Computed values

## orthorhombic Hf0.5Zr0.5O2(100) on amorphous SiO2, Zr atom (bonded to 1 N at 2.02 Å and 7 O at 2.12 to 2.54 Å; bonded to the added N; 1.4 Å into the orthorhombic Hf0.5Zr0.5O2 from the interface) at an O vacancy with added N (charge +1; 0.6 Å into the orthorhombic Hf0.5Zr0.5O2 from the interface) in a stack
HSE06 ΔSCF results
remark: atoms' shifts narrowly missed their lab check; one small model of the interface; the alloy is an ordered stand-in; includes a wider rearrangement of the stack
Zr 3d core-level binding energy shift, referenced to the mean line inside orthorhombic Hf0.5Zr0.5O2 without the defect: -0.31 eV